DFT results

rev-vdW-DF2 gives As-site Sn (Sn_As) (site 1 of 3) in Ba₂AuCu₃As₄ (No. 21) (on 1 of 12 sublattice sites) (remark: doubtful: it includes the strain energy of another functional's geometry) a substitution energy of 0.48 eV.

r2SCAN gives a neutral Ga-on-Sn antisite in Ga5AlSn (P4/mmm) (28-atom cell) a density of states within about 0.4 eV of the Fermi level of 0.374 states/eV per atom.

vdW-DF2 gives Ti₄Ir₂Co (No. 166) a density of states within about 0.2 eV of the Fermi level of 0.917 states/eV per atom, a spin polarisation near the Fermi level of 27.66 % and a largest spin moment on one atom of 0.661 μB.

LDA predicts that HgAsP (No. 160) (remark: doubtful: it includes the strain energy of another functional's geometry) has an energy of formation of 0.12 eV/atom.

r2SCAN+rVV10 predicts that O-site S (S_O) (3-fold site) in orthorhombic CuGeO₃ (No. 51) (on 1 of 18 sublattice sites) (remark: not the ground state) has a net spin moment of the cell of 6 μB and a largest spin moment on one atom of 0.719 μB.

r2SCAN+D3(BJ) predicts that a sheet of MoReSe4 (Pmmn) (2 layers) has a work function of 4.31 eV.

HSE06 predicts that Lu₂S₃O (No. 8) has a bulk modulus of 80 GPa.

optPBE-vdW predicts that the (010) surface of NbRh (P21/m) (9.1 Å film) has a work function of 4.70 eV.